We ran r²SCAN on PdYZn [Pnma, orthorhombic] and found that its shear modulus is 25 GPa and its Young's modulus is 70 GPa. When CdHf<sub>2</sub>N [Cmcm, orthorhombic] is calculated with r²SCAN, the magnetic moment is 0.00 μB per atom. We ran r²SCAN+rVV10 on BaCsNbSe<sub>4</sub> [P2<sub>1</sub>/m, monoclinic] and found that its volume is 34.8 Å³ per atom. When MgCdSn2P4 [I-4] is calculated with r²SCAN+rVV10, the density is 4.14 g/cm³, the energy above competing phases is -1 meV/atom and the cohesive energy is 3.32 eV/atom.